Simulation summary

| Crystal | Case | Theory | Remark | Result |
|---|---|---|---|---|
| a-Si3N4 with 4.3 NH2/nm² and 4.3 NH/nm² | bis(tert-butylimido)bis(dimethylamido)molybdenum adsorbed on a full inhibitor layer of butanal (bound by butanal → C4H8O*; 0.9 per nm²), 1.16 nm² periodic slab model | transition-state theory on optB88-vdW//r²SCAN+rVV10 | not checked against measurements; crowded by its periodic images; one patch of a glass that a learned potential made; the slab has a lower form; with estimated vibrations | Arrhenius desorption activation energy of the intact molecule at 250 °C 1.50 eV; log10(k_des/s⁻¹) for molecular desorption at 150 °C 1.8; log10(k_des/s⁻¹) for molecular desorption at 250 °C 5.3; log10(k_des/s⁻¹) for molecular desorption at 350 °C 7.6 |
| W(110) (clean surface) | hexanethiol adsorbed, 1.13 nm² periodic slab model | transition-state theory on optB88-vdW//r²SCAN+rVV10 | not checked against measurements | Arrhenius desorption activation energy of the intact molecule at 250 °C 1.95 eV; log10(k_des/s⁻¹) for molecular desorption at 150 °C -4.3; log10(k_des/s⁻¹) for molecular desorption at 250 °C 0.2; log10(k_des/s⁻¹) for molecular desorption at 350 °C 3.2; log10(k_des/s⁻¹) for molecular desorption at 450 °C 5.3 |
| OH-terminated amorphous SiO2 (4.1 OH nm⁻²) | Mo(CO)6 adsorbed on a full inhibitor layer of butyl(dimethylamino)dimethylsilane (bound by SiMe2(nBu)(NMe2) + H* → SiC6H15* + C2H7N; 2.1 per nm²), less one molecule per cell,, 1.45 nm² periodic slab model | transition-state theory on r²SCAN+rVV10 | not checked against measurements; one patch of a glass that a learned potential made; the slab has a lower form; with estimated vibrations | Arrhenius desorption activation energy of the intact molecule at 250 °C 0.48 eV; base-10 logarithm of the Arrhenius A factor for non-dissociative desorption in s⁻¹ at 250 °C 16.4; log10(k_des/s⁻¹) for molecular desorption at 150 °C 10.7; log10(k_des/s⁻¹) for molecular desorption at 250 °C 11.8; log10(k_des/s⁻¹) for molecular desorption at 350 °C 12.6 |
| Ru(0001) (clean surface) | bis(cyclopentadienyl)dimethylhafnium adsorbed on a full inhibitor layer of pyridine (bound by pyridine → pyridine*; 2.5 per nm²), less one molecule per cell,, 1.57 nm² periodic slab model | transition-state theory on r²SCAN+rVV10 | not checked against measurements; with estimated vibrations | Arrhenius desorption activation energy of the intact molecule at 250 °C 1.82 eV; base-10 logarithm of the Arrhenius A factor for non-dissociative desorption in s⁻¹ at 250 °C 20.3; log10(k_des/s⁻¹) for molecular desorption at 150 °C -1.4; log10(k_des/s⁻¹) for molecular desorption at 250 °C 2.8; log10(k_des/s⁻¹) for molecular desorption at 350 °C 5.6 |
| amorphous HfO2 with 6.7 OH per nm² | HfCl4 adsorbed on a full inhibitor layer of bis(dimethylamino)dimethylsilane (bound by SiMe2(NMe2)2 + H* → SiC4H12N* + C2H7N; 1.7 per nm²), 1.19 nm² cell | transition-state theory on optB88-vdW//r²SCAN+rVV10 | not checked against measurements; one patch of a glass that a learned potential made; with estimated vibrations | Arrhenius desorption activation energy of the intact molecule at 250 °C 2.14 eV; log10(k_des/s⁻¹) for molecular desorption at 150 °C -7.0; log10(k_des/s⁻¹) for molecular desorption at 250 °C -2.1; log10(k_des/s⁻¹) for molecular desorption at 350 °C 1.2 |
| TiN (100), bare | WCl5 adsorbed, 1.16 nm² periodic slab model | transition-state theory on r²SCAN+rVV10 | not checked against measurements | Arrhenius desorption activation energy of the intact molecule at 250 °C 5.71 eV; base-10 logarithm of the Arrhenius A factor for non-dissociative desorption in s⁻¹ at 250 °C 19.4; log10(k_des/s⁻¹) for molecular desorption at 150 °C -48.6; log10(k_des/s⁻¹) for molecular desorption at 250 °C -35.5; log10(k_des/s⁻¹) for molecular desorption at 350 °C -26.7; log10(k_des/s⁻¹) for molecular desorption at 450 °C -20.4 |